Computed values

[Co(C5H7O2)(H2O)4]2+ cation in aqueous media, octahedral, singlet, ligand bound by 2 carbonyl O; ligand, in any protonation state: acetylacetonate by ωB97M-V/SMD//B3LYP-D4 with no outer waters → Wiberg index for Co bonding to the carbonyl O of the ligand 0.47, lowest Co–O(H2O) WBI 0.28, greatest Co–Ow Wiberg index among the water ligands 0.34